Simulation summary

According to G0W0 from r2SCAN, with spin-orbit coupling where it matters, averaged at 300 K, over all directions, Ti2SnO6 [P4_2/mnm, tetragonal] has a mean electron mass by G0W0 of 1.211 mₑ.
At the r2SCAN level, Th3IrSe2 [Immm, orthorhombic] shows an energy of formation of -1.58 eV per atom.
According to r2SCAN, Ta4GeC2 [Cmcm, orthorhombic] has a net moment of 0.00 μB per atom.
At the r2SCAN level, InSb2Te4 [R-3m, rhombohedral] shows a net moment of 0.00 μB per atom.
According to r2SCAN+U, BaNi3V2O8(OH)2 [R-3m, rhombohedral] has a bulk modulus of 102 GPa.
According to r2SCAN, D03 FeCo3 has a net moment of 2.14 μB per atom.
According to r2SCAN+rVV10, the Ga4SnSe7 (010) surface [Pc, monoclinic] has a surface energy of 0.35 J/m².
At the r2SCANh level, CaNb6O16 [Amm2, orthorhombic] shows a calculated band gap of 3.13 eV.
At the r2SCAN level, Nb3Al2 [P4/mbm, tetragonal] shows a net moment of 0.00 μB per atom.
According to AMSET without the carriers' screening of phonons (r2SCAN's bands fitted to HSE06's, with spin-orbit coupling), SrNb8O14 [Pbam, orthorhombic] (temperature: 600, bands: hse06, carriers: electrons, doping: 19) has a Seebeck coefficient with 10¹⁹ electrons per cm³ at 600 K by AMSET of -393 μV/K, a peak power factor with electrons at 600 K by AMSET of 4.6 μW/(cm K²), a peak power factor with electrons at 600 K by AMSET along the best axis of 10.6 μW/(cm K²), a ratio of the best axis's peak power factor with electrons at 600 K by AMSET to the worst axis's at that doping of 8.2 and a peak figure of merit with electrons at 600 K for an assumed lattice of 0.23.
At the r2SCAN+rVV10 level, Pd3Bi2Se2 [C2/m, monoclinic] (NM calculation) shows an energy of formation of -0.38 eV per atom.
At the r2SCAN level, L10 MnGa shows a bulk modulus of 101 GPa.